Computed values

Task: estimate the vdW-DF2 result for a neutral Rh vacancy in Ba2RuRhGe2 in P-4m2 (24-atom cell).
Answer: DOS near EF (about ±0.4 eV) 0.671 states/eV per atom

Q: What does DFT-r2SCAN give for an As-for-Sb substitution (4-fold site) in Ag4BiSb3Sr2 in C222 (substitution level 1/9) (remark: doubtful)?
A: The DOS near EF (about ±0.4 eV) is 0.236 states/eV per atom.

Q: What does r²SCAN+SOC give for Cr6GaGe in Pm-3?
A: The DOS near EF (about ±0.4 eV) is 0.693 states/eV per atom.

Task: estimate the DFT-r2SCAN result for a Zr-for-La substitution (site 1 of 2) in AlGeLa in P6_3/mmc (substitution level 1/12).
Answer: DOS near EF (about ±0.4 eV) 0.393 states/eV per atom

Q: What does DFT-PBEsol give for a Mn-for-Ni substitution in N2NiY2 in I4/mmm (substitution level 1/5)?
A: The DOS near EF (about ±0.4 eV) is 0.368 states/eV per atom, the spin polarisation of the electronic states near the Fermi level is -21.97 %, the net spin magnetisation per cell is 3.225 μB and the largest atomic spin magnetic moment is 2.788 μB.

Task: estimate the DFT-PBEsol result for Ag substituting for Pt in MoPtPdNi in P4mm (1 in 8).
Answer: DOS near EF (about ±0.4 eV) 0.888 states/eV per atom

Task: estimate the DFT-r2SCAN result for InMg4PdPt2 in C2/m.
Answer: DOS near EF (about ±0.4 eV) 0.275 states/eV per atom

Q: What does DFT-PBEsol give for I substituting for Te (site 2 of 3) in PtPd2Te6 in P-3m1 (1 in 24)?
A: The DOS near EF (about ±0.4 eV) is 0.460 states/eV per atom.

Q: What does r²SCAN+rVV10 give for a neutral Rh vacancy (site 2 of 2) in NbMnRh6 in P4/mmm (32-atom cell)?
A: The DOS near EF (about ±0.4 eV) is 0.906 states/eV per atom, the spin polarisation of the electronic states near the Fermi level is 9.85 %, the net spin magnetisation per cell is 15.24 μB and the largest atomic spin magnetic moment is 4.016 μB.

Task: estimate the DFT (LDA) result for a neutral vacancy on the Ba sublattice in BaNi3Zn2 in P6/mmm (36-atom simulation cell).
Answer: DOS near EF (about ±0.4 eV) 0.612 states/eV per atom

Task: estimate the DFT-r2SCAN result for neutral antisite Cu on the Si sublattice in BaCuSi in P2_13 (24-atom simulation cell).
Answer: DOS near EF (about ±0.4 eV) 0.448 states/eV per atom

Q: What does optB88-vdW give for a Ba-for-K substitution (12-fold site) in K8Na3Tl13 in R-3m (substitution level 1/8)?
A: The DOS near EF (about ±0.4 eV) is 0.344 states/eV per atom.